First-principles data

Fe2 Ni1 V1 (R-3m, #166) by PBE -> V/N 11.5 Å^3/atom
Ga3AlN4 (R3m) by r2SCAN -> hole effective mass (harmonic mean over directions) 0.488 m0
CaMgAsI (Pmm2) by PET-MAD-S 1.6 (machine-learned potential) (remark: without LO-TO splitting) -> ω<sub>max</sub>(Γ) 335 cm-1
Mo1 S6 W2 (P3m1, #156), +3% biaxial strain in the (0001) plane by r²SCAN+D3(BJ) -> E(ε) − E(0) 28.95 meV per atom, mean in-plane normal stress in the tension-positive convention 8.263 GPa